Computed values

Task: estimate the PBEsol result for CoOF (P41212, no. 92) (↑↑↓↓ spin order).
Answer: net magnetic moment 0.0 μB/atom

Task: estimate the r²SCAN result for MgTaCo2 (Fm-3m, no. 225) (same cell size and shape as MgTaIr2).
Answer: net magnetic moment 0.3 μB/atom

Q: What does r²SCAN-L give for MnSn2TaO8 (Immm)?
A: The net magnetic moment is 0.3 μB/atom.

Q: What does r²SCAN give for SrRuFeO6 (P312, no. 149)?
A: The net magnetic moment is 0.7 μB/atom.